InGaZnO4 with an amorphous structure, Ga atom (bonded to 4 O at 1.82 to 1.85 Å), quenched structure 6, no defects
functional: LAK on r2SCAN geometries
remark: such values missed their lab check; a learned potential made the glass
C_Q(⁷¹Ga): 8.9 MHz